Crystal  Space group  System  Method  ΔE vs. the undeformed cell [meV per atom]  Uniaxial stress (tension positive) [GPa]
In₅AlP₅Sb  P3m1  +2% uniaxial deformation along [11̄00], cell otherwise fixed  PBEsol  3.156  2.030